Calculated properties

PBEsol run on MnPd14Au (space group P4/mmm, #123), neutral gold antisite on the palladium site (site 3 of 5), 32-atom cell, from the pure elements finished: formation enthalpy = -0.16 eV
HSE06 run on Nb5Cr (space group Cmmm, #65), neutral chromium antisite on the niobium site (site 3 of 3), 24-atom cell, Cr-rich (remark: doubtful: it includes the strain energy of another functional's geometry) finished: formation enthalpy = 1.70 eV
r²SCAN+rVV10 run on MoOBr4 (space group I4, #79), neutral vacant oxygen site, 30-atom cell, from the pure elements finished: formation enthalpy = 2.97 eV
rev-vdW-DF2 run on Ta6MoC7 (space group C2/m, #12), neutral vacant tantalum site (site 1 of 3), 42-atom cell, from the pure elements (remark: doubtful: it includes the strain energy of another functional's geometry) finished: formation enthalpy = 4.02 eV
PBEsol run on LaTaN2O (space group Pbcm), neutral La vacancy, 40-atom cell, from the pure elements finished: formation enthalpy = 9.44 eV
r²SCAN run on RuPdGaAl (space group Pmmm, #47), neutral ruthenium antisite on the aluminum site, 32-atom cell, from the pure elements finished: formation enthalpy = 3.32 eV
PET-OMAD-S (machine-learned potential) run on ZrPd2 (space group I4/mmm, #139), neutral vacant palladium site, 27-atom cell, Pd-rich finished: formation enthalpy = 1.96 eV
PBEsol run on Sc6InN7 (space group R-3, #148), neutral oxygen interstitial, 28-atom cell, from the pure elements finished: formation enthalpy = 0.97 eV
PET-MAD-S 1.6 (machine-learned potential) run on Pb3Sn2S3Se2 (space group Cm, #8), neutral vacant selenium site (next to 6 Pb), 30-atom cell, from the pure elements finished: formation enthalpy = 2.40 eV
vdW-DF-C09 run on CsLaSTe (space group R3m, #160), neutral vacant tellurium site, 28-atom cell, from the pure elements (remark: doubtful: it includes the strain energy of another functional's geometry) finished: formation enthalpy = 4.32 eV
r²SCAN run on Y5C (space group R-3m, #166), neutral vacant yttrium site (site 3 of 3), 24-atom cell, Y-rich finished: formation enthalpy = 2.10 eV
PBEsol run on Zr2MoRh (space group Fm-3m), neutral Mo-on-Rh antisite, 32-atom cell, from the pure elements finished: formation enthalpy = 2.10 eV
PET-OMAD-S (machine-learned potential) run on In2AlP3 (space group C2221, #20), neutral vacant phosphorus site (next to 2 Al and 2 In), 24-atom cell, from the pure elements finished: formation enthalpy = 2.77 eV
PBEsol run on Hf3Nb3TiC7 (space group Cm, #8), neutral niobium antisite on the hafnium site (site 3 of 3), 42-atom cell, from the pure elements finished: formation enthalpy = 0.69 eV
HSE06 run on CsCl-type CaPd (space group Pm-3m), neutral Ca vacancy, 32-atom cell, Ca-rich (remark: doubtful: it includes the strain energy of another functional's geometry) finished: formation enthalpy = 2.47 eV
MACE-MPA-0 (machine-learned potential) run on CaSc2Pd2 (space group P4/mbm, #127), neutral vacant calcium site, 30-atom cell, from the pure elements finished: formation enthalpy = 1.02 eV
r²SCAN+rVV10 run on NbW3S4Se4 (space group P-6m2, #187), neutral vacant sulfur site (next to 3 W), 36-atom cell, from the pure elements finished: formation enthalpy = 3.82 eV
HSE06 run on Ca3TlN (space group Pm-3m), neutral N vacancy, 40-atom cell, from the pure elements (remark: doubtful: it includes the strain energy of another functional's geometry) finished: formation enthalpy = 0.84 eV
r²SCAN+D3(BJ)-ATM run on Pd8Zn2Se (space group P4/mmm), neutral Se vacancy, 44-atom cell, from the pure elements finished: formation enthalpy = 2.72 eV
r²SCAN+rVV10 run on HfNiCuIn (space group P-3m1, #164), neutral hafnium antisite on the copper site, 32-atom cell, from the pure elements finished: formation enthalpy = 2.25 eV
PET-MAD-S 1.6 (machine-learned potential) run on AuCu5Ga2 (space group I4/mmm, #139), neutral gold antisite on the copper site (next to 2 Au, 6 Cu and 4 Ga), 32-atom cell, from the pure elements finished: formation enthalpy = 0.20 eV
PBEsol run on In2Ga3Al3Sb8 (space group P1), neutral In vacancy (site 1 of 2), 32-atom cell, from the pure elements (remark: doubtful) finished: formation enthalpy = 1.94 eV
MACE-MPA-0 (machine-learned potential) run on Ag3Cu4 (space group P1), neutral Ag vacancy (next to 5 Ag and 7 Cu), 35-atom cell, Cu-rich finished: formation enthalpy = 1.08 eV
MACE-MPA-0 (machine-learned potential) run on Mg3Y3AuAgCu (space group P3, #143), neutral silver interstitial, 27-atom cell, from the pure elements finished: formation enthalpy = 1.20 eV
optB88-vdW run on Ba3PdSn3 (space group P-1), neutral Pd vacancy, 28-atom cell, from the pure elements (remark: doubtful: it includes the strain energy of another functional's geometry) finished: formation enthalpy = 1.42 eV
LDA run on Ga3Al2N2P3 (space group I-4m2, #119), neutral nitrogen antisite on the phosphorus site (next to 4 Al), 50-atom cell, from the pure elements (remark: doubtful: it includes the strain energy of another functional's geometry) finished: formation enthalpy = -1.52 eV
AM05 run on Ca4Sb2S (space group I-42d, #122), neutral vacant calcium site, 28-atom cell, from the pure elements (remark: doubtful: it includes the strain energy of another functional's geometry) finished: formation enthalpy = 3.06 eV
rev-vdW-DF2 run on La3Pd2Ag (space group R-3c, #167), neutral silver antisite on the palladium site, 24-atom cell, from the pure elements (remark: doubtful: it includes the strain energy of another functional's geometry) finished: formation enthalpy = 1.27 eV
PET-OMat-S (machine-learned potential) run on Pd12AgSn3 (space group P4/mmm, #123), neutral boron interstitial, 32-atom cell, from the pure elements finished: formation enthalpy = -0.35 eV
PBEsol run on TaMoCN (space group P3m1, #156), neutral nitrogen interstitial, 32-atom cell, from the pure elements finished: formation enthalpy = 3.68 eV
HSE06 run on GdH3 (space group P-3c1), neutral H vacancy (12-fold site), 24-atom cell, Gd-rich (remark: doubtful: it includes the strain energy of another functional's geometry) finished: formation enthalpy = 0.03 eV
r²SCAN+SOC run on SnGe2Si9 (space group Cm, #8), neutral tin interstitial, 36-atom cell, from the pure elements (remark: doubtful: it includes the strain energy of another functional's geometry) finished: formation enthalpy = 4.31 eV